HSE06 run on monoclinic HfO2 (P21/c), interstitial Ta, net spin 1 μB at charge +4 and 0 μB at charge +3 (remark: the spin is unsure; an unsure charge correction; the host also self-traps holes; such barriers missed their lab check, and real ones can be far lower) finished: classical hole capture barrier at charge +3 from the configuration coordinate diagram = 1.64 eV, Marcus barrier height for hole trapping at the defect with charge +3 = 1.69 eV